DFT results

HSE06 run on Tl3Y2LaSe6 in C2/m (remark: doubtful: it includes the strain energy of another functional's geometry) finished: energy of mixing from LaTlSe2 and YTlSe2 in the R-3m structure = 4.273 meV/atom